Al5Ga3As4Sb4 in R3m, No. 160, Si replacing Sb (site 4 of 4), sublattice concentration 1/12
functional: DFT-r2SCAN
ΔE_sub: 1.13 eV

SnAgAu2 in P4/mmm, No. 123, Pd replacing Ag, sublattice concentration 1/8
functional: r2SCAN+SOC
remark: doubtful: it includes the strain energy of another functional's geometry
ΔE_sub: -0.50 eV

In2NP in Cm, Se substituting for P (site 3 of 3), 1 in 9
functional: DFT (LDA)
remark: doubtful: it includes the strain energy of another functional's geometry
ΔE_sub: -0.44 eV

AgAu4 in C2/m, No. 12, In replacing Au, sublattice concentration 1/24
functional: BEEF-vdW
remark: doubtful: it includes the strain energy of another functional's geometry
ΔE_sub: -0.31 eV

gamma-lithium tetrathiophosphate, Br replacing S (site 2 of 3), sublattice concentration 1/16
functional: MACE-MPA-0 (machine-learned potential)
ΔE_sub: 0.20 eV

Cu2PtFe in I-4m2, No. 119, Zn replacing Pt, sublattice concentration 1/8
functional: DFT-r2SCAN
ΔE_sub: 1.05 eV

K2NiF4-type calcium orthosilicate, H replacing O (next to 2 Si), sublattice concentration 1/20
functional: DFT-HSE06
ΔE_sub: 6.88 eV

GaInSb2 in Pm, No. 6, Ge replacing Sb (site 5 of 6), sublattice concentration 1/12
functional: AM05
remark: doubtful: it includes the strain energy of another functional's geometry
ΔE_sub: 0.52 eV